[r2SCAN+rVV10] triclinic C8H7CuIN3 in P-1: C45 = -0.1 GPa, C46 = 2.1 GPa, C56 = 0.0 GPa
[r2SCAN+rVV10] Mg(NO3)2·2H2O in P21/c: C11 = 68.2 GPa, C12 = 10.8 GPa, C13 = 14.6 GPa, C22 = 42.0 GPa, C23 = 21.0 GPa, C33 = 42.9 GPa
[r2SCAN meta-GGA] monoclinic Sc2Mn3Ir in C2/m: C11 = 172 GPa, C12 = 53.4 GPa, C13 = 56.3 GPa, C22 = 168 GPa, C23 = 63.5 GPa, C33 = 236 GPa
[r2SCAN+U+rVV10] ZrVI6 in P-31m: C11 = 22.7 GPa, C12 = 5.4 GPa, C13 = 4.0 GPa, C33 = 50.2 GPa, C44 = 4.9 GPa, C15 = 0.0 GPa
[r2SCAN meta-GGA] triclinic Sr2WN3 in P-1: C45 = -2.6 GPa, C46 = -3.1 GPa, C56 = -5.9 GPa
[r2SCAN+rVV10] orthorhombic RbDy2CuSe4 in Cmcm: C44 = 21.6 GPa, C55 = 28.7 GPa, C66 = 43.7 GPa
[r2SCAN meta-GGA] Y2ZrAs3 in I4/mmm: C11 = 173 GPa, C12 = 80.7 GPa, C13 = 28.2 GPa, C33 = 230 GPa, C44 = 48.2 GPa, C66 = 96.8 GPa
[r2SCAN meta-GGA] orthorhombic LaScO3: C44 = 89.9 GPa, C55 = 84.3 GPa, C66 = 99.8 GPa
[r2SCAN+rVV10] triclinic C12H18Cl2N2O2 in P-1: C11 = 27.6 GPa, C12 = 15.1 GPa, C13 = 3.7 GPa, C22 = 17.5 GPa, C23 = 8.8 GPa, C33 = 36.5 GPa
[r2SCAN meta-GGA] trigonal RbNaHgF6 in P312: C11 = 34.3 GPa, C12 = 21.0 GPa, C13 = 16.7 GPa, C33 = 24.1 GPa, C44 = 12.0 GPa, C15 = -4.0 GPa
[r2SCAN meta-GGA] orthorhombic Ti3CrB4 in Pmmm: C44 = 188 GPa, C55 = 198 GPa, C66 = 232 GPa
[r2SCAN meta-GGA] orthorhombic YRh4Si2 in Pnma: C44 = 120 GPa, C55 = 56.5 GPa, C66 = 79.6 GPa
[r2SCAN meta-GGA] tetragonal ScAgGa2 in P4/mmm: C11 = 140 GPa, C12 = 60.7 GPa, C13 = 66.7 GPa, C33 = 146 GPa, C44 = 56.3 GPa, C66 = 52.0 GPa
[r2SCAN meta-GGA] trigonal V4CP2N in P-3m1: C11 = 374 GPa, C12 = 126 GPa, C13 = 189 GPa, C33 = 389 GPa, C44 = 198 GPa, C14 = -0.6 GPa
[r2SCAN+rVV10] monoclinic ZnC4N2H4I2 in P21/m: C44 = 1.4 GPa, C55 = 8.8 GPa, C66 = 14.1 GPa, C15 = 1.1 GPa, C25 = -2.3 GPa, C35 = 0.0 GPa
[r2SCAN meta-GGA] Au4InSnSb2 in I4/mmm: C11 = 167 GPa, C12 = 46.1 GPa, C13 = 45.2 GPa, C33 = 151 GPa, C44 = 1.4 GPa, C66 = 6.3 GPa
[r2SCAN meta-GGA] orthorhombic Y6Ag5Bi in Immm: C11 = 108 GPa, C12 = 58.8 GPa, C13 = 47.3 GPa, C22 = 97.5 GPa, C23 = 51.7 GPa, C33 = 99.4 GPa
[r2SCAN+U] Zn4MnO5 in P3m1: C11 = 194 GPa, C12 = 117 GPa, C13 = 110 GPa, C33 = 216 GPa, C44 = 32.4 GPa, C14 = -0.9 GPa
[r2SCAN meta-GGA] CuGa2Al6 in Immm: C11 = 125 GPa, C12 = 68.6 GPa, C13 = 59.3 GPa, C22 = 111 GPa, C23 = 62.2 GPa, C33 = 119 GPa
[r2SCAN meta-GGA] orthorhombic Y3Ag4Sn2Si2 in Immm: C55 = 46.4 GPa, C66 = 62.5 GPa
[r2SCAN+rVV10] orthorhombic C10H10CoI in Cmcm: C44 = 5.0 GPa, C55 = 4.8 GPa, C66 = 3.6 GPa
[r2SCAN+rVV10] orthorhombic CaYAgTeSe2 in Cmcm (remark: elastically unstable): C11 = 110 GPa, C12 = 29.6 GPa, C13 = 17.7 GPa, C22 = 69.9 GPa, C23 = 23.8 GPa, C33 = 78.3 GPa
[r2SCAN meta-GGA] tetragonal AgCuCdSiSe4 in I-4: C16 = -0.7 GPa
[r2SCAN meta-GGA] triclinic LaPdF6 in P-1: C24 = 14.9 GPa, C25 = -11.9 GPa, C26 = -13.6 GPa, C34 = -32.7 GPa, C35 = -16.5 GPa, C36 = -9.6 GPa
[r2SCAN meta-GGA] orthorhombic TmFe6Ga6 in Immm: C44 = 51.0 GPa, C55 = 78.8 GPa, C66 = 56.9 GPa
[r2SCAN meta-GGA] ScZr6N8 in Fm-3m: C11 = 502 GPa, C12 = 108 GPa, C44 = 153 GPa
[r2SCAN meta-GGA] Ta3W in Immm: C44 = 83.4 GPa, C55 = 88.0 GPa, C66 = 60.8 GPa
[r2SCAN meta-GGA] triclinic Sn2P2O7: C44 = 7.5 GPa, C55 = 20.4 GPa, C66 = 24.5 GPa, C14 = 0.9 GPa, C15 = -8.0 GPa, C16 = -5.5 GPa
[r2SCAN meta-GGA] orthorhombic IrCuAl2 in Cmme: C44 = 104 GPa, C55 = 74.3 GPa, C66 = 122 GPa
[r2SCAN+rVV10] C12H8AgN2O4 in P21/c: C46 = -5.6 GPa
[r2SCAN+rVV10] tetragonal CuAuIn2Te4 in I-42m: C11 = 66.5 GPa, C12 = 45.3 GPa, C13 = 44.6 GPa, C33 = 67.1 GPa, C44 = 25.5 GPa, C66 = 26.6 GPa
[r2SCAN+U] monoclinic BaV(AsO4)2 in C2/m: C11 = 91.2 GPa, C12 = 47.1 GPa, C13 = 23.6 GPa, C22 = 184 GPa, C23 = 40.2 GPa, C33 = 97.3 GPa